Compound & Symmetry & System & Functional & Remark & Surface energy [J m⁻²] \\
\hline
B1 P1 Ta2 & R-3m & (11-20)-oriented surface, 6.7 Å film & r2SCAN & - & 2.58 \\
rock-salt ScS & - & (110)-oriented surface, 5.5 Å film & PBEsol & - & 1.13 \\
As5 Ga1 In4 & Imm2 & (100)-oriented surface, 6.5 Å film & SevenNet-0 (machine-learned potential) & - & 0.42 \\
CsCl-type RhAl & - & (110)-oriented surface, 6.4 Å film & PBEsol & doubtful: it includes the strain energy of another functional's geometry & 2.14 \\
Pd1 Pt1 Si2 Ti2 & Pmn2$_{1}$ & (100)-oriented surface, 3.8 Å film & RPBE & doubtful: it includes the strain energy of another functional's geometry & 1.75 \\
Al3 C3 Zn1 & R3m & (11-20)-oriented surface, 8.4 Å film & r2SCAN & doubtful: it includes the strain energy of another functional's geometry & 1.93 \\
As2 Ga3 P1 & Imm2 & (100)-oriented surface, 5.9 Å film & PBEsol & - & 0.80 \\
ZrPtSi & Pnma & (001) surface, 11.4 Å film & PW91 & doubtful: it includes the strain energy of another functional's geometry & 2.40 \\
Al2 As1 Bi1 & R3m & (11-20)-oriented surface, 8.5 Å film & PBEsol & - & 0.49 \\
CsGaS2-mC16 & C2/c & (001) surface, 11.0 Å film & rSCAN & doubtful: it includes the strain energy of another functional's geometry & 0.43 \\
Ge1 O4 Si1 & Pmn2$_{1}$ & (100)-oriented surface, 7.0 Å film & PBEsol & - & 2.48 \\
In4AlP2As3 & C2 & (100) surface, 18.7 Å film & SCAN & doubtful: it includes the strain energy of another functional's geometry & 0.93 \\
La1 Ru2 Si2 & I4/mmm & (100)-oriented surface, 6.3 Å film & PBEsol & - & 2.18 \\
As3 Ga2 In1 & Cmc2$_{1}$ & (110)-oriented surface, 8.0 Å film & PBE & doubtful: it includes the strain energy of another functional's geometry & 0.42 \\
Si6 V1 W2 & C2/m & (010)-oriented surface, 4.5 Å film & PBEsol & - & 2.41 \\
PbCdSSe & R3m & (11-20) surface, 6.0 Å film & PBEsol & - & 0.35 \\
Au1 Cu1 Sn2 & Imm2 & (010)-oriented surface, 15.7 Å film & PET-OMat-S (machine-learned potential) & - & 0.87 \\
Hf1 Si4 V1 & Amm2 & (010)-oriented surface, 7.1 Å film & vdW-DF-C09 & doubtful: it includes the strain energy of another functional's geometry & 2.09 \\
CuSn4 & Ccce & (110) surface, 11.4 Å film & PBE & - & 0.43 \\
Ge1 N4 Si2 & P2$_{1}$/m & (010)-oriented surface, 6.0 Å film & SevenNet-0 (machine-learned potential) & - & 2.31 \\
Al1 C2 V1 & P6$_{3}$mc & (10-10)-oriented surface, 5.7 Å film & PBEsol & - & 1.67 \\
NiFe & C2/m & (100) surface, 4.1 Å film & EAM (force field) & - & 1.56 \\
Al1 Sb1 & - & (110)-oriented surface, 4.4 Å film & PBE & - & 0.45 \\
Pd1 Te2 & Pa-3 & (111)-oriented surface, 7.6 Å film & PBE & doubtful: it includes the strain energy of another functional's geometry & 0.44 \\